Simulation summary

Q: What does r²SCAN give for Ir3PtSn4 (P21/c)?
A: The net moment is 0.00 μB/atom.

Q: What does r²SCAN give for monoclinic SrCaB$_{10}$C$_{4}$N$_{4}$H$_{6}$ (Cm, monoclinic)?
A: The density is 2.40 g/cm³, the energy above competing phases is 75 meV/atom and the cohesive energy is 5.60 eV/atom.

Task: estimate the r2SCAN+U result for orthorhombic aluminum tungsten oxide Al$_{2}$WO$_{6}$ (Pbcn, orthorhombic).
Answer: bulk modulus 239 GPa

Task: estimate the r²SCAN result for Ti3CoNi2Ga3 (P-6).
Answer: energy of formation -0.57 eV/atom

Q: What does r²SCAN give for the (0001) face of trigonal cesium thorium telluride CsTh$_{2}$Te$_{3}$ (P-3m1, trigonal)?
A: The work function is 1.52 eV.

Q: What does r2SCAN+rVV10 give for orthorhombic thallium copper oxide TlCuO$_{2}$ (Cmcm, orthorhombic)?
A: The net moment is 0.00 μB/atom.

Task: estimate the r²SCAN result for a neutral Ga vacancy in AgGaSiS4 (I-4).
Answer: change of the net moment by a vacancy 1 μB

Task: estimate the r²SCAN result for orthorhombic NaTa$_{11}$B$_{4}$Bi$_{2}$ (Pmmn, orthorhombic).
Answer: density 13.48 g/cm³, energy above competing phases 58 meV/atom, cohesive energy 6.95 eV/atom and states at Fermi level 0.50 per eV per atom

Q: What does r²SCAN give for orthorhombic Zn$_{2}$NCl (Pna2$_{1}$, orthorhombic)?
A: The energy of formation is -0.65 eV/atom.

Task: estimate the HSE06 result for orthorhombic magnesium chromium oxide Mg$_{5}$Cr$_{7}$O$_{16}$ (C222$_{1}$, orthorhombic).
Answer: computed least direct gap 0.77 eV

Q: What does r2SCAN+U give for tetragonal cobalt scandium oxide CoSc$_{2}$O$_{4}$ (P4$_{1}$22, tetragonal) (remark: the magnetic order is undecided)?
A: The largest atomic moment is 2.61 μB, the magnetisation is 0.42 T and the lead of parallel spins over the best other order is -1 meV per magnetic atom.

Task: estimate the r²SCAN result for Zr2GeO6 (P321).
Answer: volume 11.5 Å³/atom

Task: estimate the r²SCAN result for Mn2Fe2BAs2 (I4/m).
Answer: shear modulus 70 GPa and Young's modulus 176 GPa

Task: estimate the r²SCAN result for hexagonal hafnium titanium molybdenum carbide HfTi$_{2}$Mo$_{3}$C$_{6}$ (P6$_{3}$22, hexagonal).
Answer: net moment 0.00 μB/atom

Task: estimate the r²SCAN result for KPt2Zn4 (P4/mmm).
Answer: density 7.72 g/cm³, energy above competing phases 223 meV/atom, cohesive energy 2.81 eV/atom and states at Fermi level 0.28 per eV per atom

Q: What does PBEsol give for monoclinic Co$_{10}$Ni$_{2}$BP$_{11}$ (Pm, monoclinic)?
A: The density is 6.72 g/cm³, the energy above competing phases is 45 meV/atom and the states at Fermi level is 0.46 per eV per atom.

Q: What does r²SCAN give for the (0 1 0) face of orthorhombic BaNi$_{5}$Ga$_{3}$ intermetallic (Pmma, orthorhombic) (treated as non-magnetic)?
A: The surface energy is 0.84 J/m2.

Task: estimate the r²SCAN result for hexagonal nickel monosilicide (P6$_{3}$/mmc, hexagonal) (treated as non-magnetic).
Answer: energy of formation -0.38 eV/atom
Experimentally, NiSi (Pnma) has a formation enthalpy of -20.6 kcal/mol (298 K).

Q: What does r²SCAN give for the (1 0 0) face of cubic lead yttrium oxide Pb$_{2}$Y$_{2}$O$_{7}$ (Fd-3m, cubic)?
A: The ionization energy is 4.23 eV.

Task: estimate the r²SCAN result for monoclinic La$_{3}$Si$_{2}$O (C2/c, monoclinic).
Answer: density 5.35 g/cm³, energy above competing phases 84 meV/atom, cohesive energy 5.50 eV/atom and states at Fermi level 0.55 per eV per atom

Q: What does r2SCAN+rVV10 give for the (1 1 1) face of cubic Os$_{2}$TaAl intermetallic (Fm-3m, cubic)?
A: The surface energy is 4.10 J/m2.

Q: What does r²SCAN give for trigonal Mg$_{2}$Hf intermetallic (P-3m1, trigonal)?
A: The net moment is 0.00 μB/atom.

Task: estimate the G0W0 with spin-orbit coupling result for Ca3Cd2As2Se2 (R-3m).
Answer: computed band gap 2.06 eV

Task: estimate the r²SCAN result for tetragonal Ta$_{2}$WAu intermetallic (P4/mmm, tetragonal).
Answer: bulk modulus 230 GPa

Q: What does r2SCAN+rVV10 give for trigonal In$_{3}$SnTe$_{3}$I$_{2}$ (P3m1, trigonal)?
A: The net moment is 0.00 μB/atom.

Q: What does r²SCAN give for orthorhombic tungsten molybdenum nitride W$_{32}$Mo$_{2}$N$_{35}$ (Cmmm, orthorhombic)?
A: The shear modulus is 227 GPa and the Young's modulus is 563 GPa.

Q: What does r²SCAN give for orthorhombic CsBa$_{7}$Ni$_{9}$Ru$_{3}$Zn$_{4}$GeAs$_{15}$ (Pmm2, orthorhombic)?
A: The largest atomic moment is 0.34 μB, the magnetisation is 0.01 T, the size of the spin polarisation at Fermi level is 3 % and the lead of parallel spins over the best other order is 7 meV per magnetic atom.

Task: estimate the r²SCAN result for orthorhombic yttrium scandium nitride YScN$_{2}$ (Pna2$_{1}$, orthorhombic).
Answer: net moment 0.00 μB/atom

Task: estimate the r2SCAN+U result for cubic nickel orthotellurate (Ia-3, cubic).
Answer: density 6.16 g/cm³ and energy above competing phases 34 meV/atom

Task: estimate the PBEsol result for orthorhombic YZrNi$_{2}$ intermetallic (Amm2, orthorhombic).
Answer: net moment 0.00 μB/atom

Q: What does r2SCAN+rVV10 give for orthorhombic mercury telluride (Pnma, orthorhombic)?
A: The net moment is 0.00 μB/atom.

Q: What does HSE06 give for rhombohedral aluminum vanadium oxide Al$_{3}$VO$_{6}$ (R3, rhombohedral)?
A: The computed band gap is 3.39 eV.